crystal, symmetry, case, theory, remark, "lowest principal value of the elastic dipole difference, saddle point minus orientation-averaged ground state (positive = expansive) [eV]", "intermediate principal component of the activation elastic dipole, saddle point minus orientation-averaged ground state (positive if it expands the crystal) [eV]", "maximum eigenvalue of the elastic dipole difference P_saddle − ⟨Pgs⟩, with ⟨ ⟩ the average over orientations (positive = expansive) [eV]"
hexagonal La₂O₃, P-3m1, "bromine interstitial migration, path: the lowest for long-range travel within one plane, charge -1", HSE06, not checked against measurements, -10.3, -0.3, 9.3